Compound & Case & Theory & Remark & Result \\
\hline
clean AlN(10-10) & surface N atom (bonded to N and 4 Al; 0.9 Å below the adsorbate-free surface's top heavy atom) beside reacted F2 (split into 2 × F (on Al)), at a coverage of 1.08/nm² & PBEsol ΔSCF on r2SCAN+rVV10 geometries & its lab check passed, but had no case like this; other products may be lower & core-level N 1s binding energy (from the vacuum level of the adsorbate-free surface, calibrated to one measured line) 402.30 eV; core-level N 1s binding-energy shift (relative to the substrate's own line) 0.95 eV \\
bare TiN(100) & N atom (in C6H14N; bonded to 2 C, and to Ti of the surface) of the adsorbed product of the step SiH3* → SiH2* + H* (earlier: SiH3(NiPr2) dissociates at its bond to NiPr2), coverage 0.86 per nm² & RPBE ΔSCF on r2SCAN+rVV10 geometries & its lab check passed, but had no case like this; the product may have lower forms & core-level N 1s binding energy (from the Fermi level, calibrated to one measured line) 397.59 eV; core-level N 1s binding-energy shift (relative to the substrate's own line) 0.37 eV \\
hydroxylated (001) surface of anatase TiO2 with 4.7 terminal OH groups per nm² & N atom (in C7H18NSi, which has no bond to the surface; bonded to H, 2 C and Si; donating an H bond to O) of reacted trimethyl(pyrrolidino)silane (turned into C7H18NSi (with H from the slab, with no bond to the surface)), at a coverage of 0.78/nm² & HSE06 ΔSCF on r2SCAN+rVV10 geometries & its lab check passed, but had no case like this; the real surface's full reconstruction is left out; other products may be lower & core-level N 1s binding energy (from the vacuum level of the adsorbate-free surface, calibrated to one measured line) 406.45 eV \\
(OH + H)/Si(100)-(2×1) (one pair per dimer, all OH on one side of the row) & N atom (in a molecule with no bond to the surface; bonded to 2 C and Hf; one of 3 alike) of intact adsorbed HfCp(NMe2)3, at a coverage of 0.85/nm² & HSE06 ΔSCF on r2SCAN+rVV10 geometries & its lab check passed, but had no case like this; the surface is metastable, as it has a lower form & core-level N 1s binding energy (from the vacuum level of the adsorbate-free surface, calibrated to one measured line) 402.97 eV \\
dimerized Ge(100) (2×1) with a monolayer of Cl, one on each dimer atom & N atom (in C8H24HfN4; bonded to 2 C and Hf, and to Ge of the surface) of reacted Hf(NMe2)4 (turned into C8H24ClHfN4 (with Cl from the slab, on Ge)), at a coverage of 0.78/nm² & r2SCAN ΔSCF on r2SCAN+rVV10 geometries & its lab check passed, but had no case like this; other products may be lower & core-level N 1s binding energy (from the vacuum level of the adsorbate-free surface, calibrated to one measured line) 404.35 eV \\
hydroxylated m-HfO2(001) at a bridging OH coverage of 7.6 nm⁻² & N atom (bonded to H and 2 C, and to Hf of the surface) of intact adsorbed HNMe2, at a coverage of 0.95/nm² & HSE06 ΔSCF on r2SCAN+rVV10 geometries & its lab check passed, but had no case like this & core-level N 1s binding energy (from the vacuum level of the adsorbate-free surface, calibrated to one measured line) 405.00 eV \\
β-Si3N4(0001) surface with 6.0 NH2 and 6.0 NH groups per nm² & N atom (in C6H18N3Si; bonded to 2 C and Si; one of 3 alike) of the adsorbed product of the step N-H* + SiH(NMe2)3 → N-Si(NMe2)3* + H2, at a coverage of 0.67/nm² & r2SCAN ΔSCF on r2SCAN+rVV10 geometries & its lab check passed, but had no case like this; the product may have lower forms & core-level N 1s binding energy (from the vacuum level of the adsorbate-free surface, calibrated to one measured line) 402.55 eV; core-level N 1s binding-energy shift (relative to the substrate's own line) 2.13 eV; initial-state part of the N 1s shift (relative to the substrate's own line) 1.32 eV; final-state (screening) part of the N 1s shift (relative to the substrate's own line) 0.81 eV \\
OH-terminated α-cristobalite SiO2(101) bearing 4.9 single Si–OH groups per square nanometer & N atom (in H5N2Si; bonded to H, N and Si) of the adsorbed product of the step O-SiH3* + N2H4 → O-SiH2(NHNH2)* + H2 (earlier: SiH3(NiPr2) binds at O-H and loses NiPr2 as HNiPr2), at a coverage of 0.61/nm² & r2SCAN ΔSCF on r2SCAN+rVV10 geometries & its lab check passed, but had no case like this; the product may have lower forms & core-level N 1s binding energy (from the vacuum level of the adsorbate-free surface, calibrated to one measured line) 405.33 eV \\
bare Cu(111) surface & N atom (bonded to 2 C and Ti; N-C 1.45 Å, N-Ti 1.94 Å) of intact adsorbed Ti(NMe2)4, at a coverage of 0.67/nm² & RPBE ΔSCF on r2SCAN+rVV10 geometries & its lab check passed, but had no case like this; the hole is probably overscreened in this small cell; a charge-transfer final state, so the main line may lie higher & core-level N 1s binding energy (from the Fermi level, calibrated to one measured line) 398.16 eV \\
Mo(110), with half a layer of O in threefold hollows (2×1) & N atom (in C8H21N2Si; bonded to H, C and Si; donating an H bond to O) of reacted SiH2(NHtBu)2 (split into C8H21N2Si (on O) and H (on Mo)), coverage 0.55 per nm² & r2SCAN ΔSCF on r2SCAN+rVV10 geometries & its lab check passed, but had no case like this; other products may be lower & core-level N 1s binding energy (from the Fermi level, calibrated to one measured line) 398.54 eV \\
dimerized (100) surface of Si0.5Ge0.5 with (2×1) periodicity and one hydrogen atom adsorbed on each dimer atom & N atom (in C6H18AlN3; bonded to 2 C and Al, and to Si of the surface) of reacted Al(NMe2)3 (inserted into a surface Ge-Si bond), at a coverage of 0.82/nm² & r2SCAN ΔSCF on r2SCAN+rVV10 geometries & its lab check passed, but had no case like this; one random arrangement of the alloy; other products may be lower & core-level N 1s binding energy (from the vacuum level of the adsorbate-free surface, calibrated to one measured line) 404.42 eV \\
amorphous SiO2 film on amorphous InGaZnO4 & added N atom (bonded to 1 Si at 1.78 Å, 1 Zn at 2.04 Å and 2 In at 2.07 to 2.13 Å; 1.3 Å into the amorphous InGaZnO4 from the interface) at an O vacancy with 2 N in place of 2 O beside it (charge 0; 1.0 Å into the amorphous InGaZnO4 from the interface) in a stack & PBEsol ΔSCF on HSE06 geometries & atoms' shifts narrowly missed their lab check; one small model of the interface; includes a wider rearrangement of the stack & core-level N 1s binding energy (from the valence band maximum of amorphous InGaZnO4, calibrated to one measured line) 395.42 eV \\
pristine (0001) facet of α-phase Al2O3 & N atom (bonded to 2 C and Ta, and to Al of the surface; N-C 1.49 Å, N-Ta 2.22 Å, N-surface Al 1.99 Å) of intact adsorbed Ta(NMe2)5, at a coverage of 0.73/nm² & PBEsol ΔSCF on r2SCAN+rVV10 geometries & its lab check passed, but had no case like this; partly dissociated, with a bond stretched by over 18%; at best metastable, as a reacted form is lower & core-level N 1s binding energy (from the vacuum level of the adsorbate-free surface, calibrated to one measured line) 404.41 eV \\
structurally distorted (100)-oriented cubic TaN with a bare surface & N atom (bonded to 2 N, and to Ta of the surface) of intact adsorbed benzotriazole, at a coverage of 0.65/nm² & PBEsol ΔSCF on r2SCAN+rVV10 geometries & its lab check passed, but had no case like this; the thin slab distorts; the surface is metastable, as it has a lower form; the slab is probably too thin, so it may be 0.4 eV off & core-level N 1s binding energy (from the Fermi level, calibrated to one measured line) 399.31 eV; core-level N 1s binding-energy shift (relative to the substrate's own line) 0.68 eV \\
amorphous InGaZnO4 surface at a coverage of 6.9 OH per nm² & N atom (in C4H13N2OTi; bonded to 2 C and Ti) of the adsorbed product of the step O-Ti(NMe2)3* + H2O → O-Ti(NMe2)2(OH)* + HNMe2 (earlier: Ti(NMe2)4 binds at O-H and loses NMe2 as HNMe2), at a coverage of 0.86/nm² & HSE06 ΔSCF on r2SCAN+rVV10 geometries & its lab check passed, but had no case like this; one small patch, and a learned potential made the glass; the surface is metastable, as it has a lower form; the product may have lower forms & core-level N 1s binding energy (from the vacuum level of the adsorbate-free surface, calibrated to one measured line) 402.79 eV \\